monoclinic HfO2 [P21/c], -2% uniaxial strain along [010]; DFT-PBE; electron effective mass m*: 2.05 m_0
Zn₂SSe [P3m1], (0001) biaxial strain, ε = +1.5%; DFT-PBEsol; electron effective mass m*: 0.14 m_0
Zr₂SrBaO₆ [Fm3̄m]; DFT-PBEsol; electron effective mass m*: 0.47 m_0
rutile TiO2 [P42/mnm], +1.5% biaxial strain in the (001) plane; GFN1-xTB (tight binding); electron effective mass m*: 1.18 m_0; vs measured: unstrained TiO2 (anatase, I41/amd): electron mass 1 m_e (approximate)
Zn₂GeP₂Br₂ [C2]; DFT-PBE; electron effective mass m*: 0.40 m_0
Pb2SnTiO6 [P4/mmm]; DFT-PBEsol (remark: doubtful); electron effective mass m*: 0.71 m_0
Ga₂Cd₂O₅ [P3̄m1]; rev-vdW-DF2; electron effective mass m*: 0.19 m_0
sulvanite copper niobium sulfide [P4̄3m], +2% [001] uniaxial strain, lateral dimensions fixed; DFT-PBEsol; electron effective mass m*: 1.17 m_0
GaInO₃ [R32], biaxially strained by +2.4% in the (0001) plane, cell otherwise fixed; DFT-PBE; electron effective mass m*: 0.14 m_0
NiBaSe₂ [R3̄m]; DFT-PBEsol; electron effective mass m*: 1.27 m_0
rhombohedral TaBiBa₂O₆, (0001) biaxial strain, ε = -0.8%; DFT (r2SCAN); electron effective mass m*: 0.51 m_0
hexagonal boron nitride, biaxially strained by +3% in the (0001) plane, cell otherwise fixed; rev-vdW-DF2; electron effective mass m*: 0.51 m_0
MoWS₃Se [R3m], (0001) biaxial strain, ε = -1.5%; rev-vdW-DF2; electron effective mass m*: 0.55 m_0
spinel CdAl2O4 [Fd-3m]; LAK; electron effective mass m*: 0.34 m_0
AlGa₂InO₆ [R3], (0001) biaxial strain, ε = -3%; PBE+D3; electron effective mass m*: 0.27 m_0
TiHfPb₂O₆ [Fm3̄m]; PBE+U; electron effective mass m*: 0.27 m_0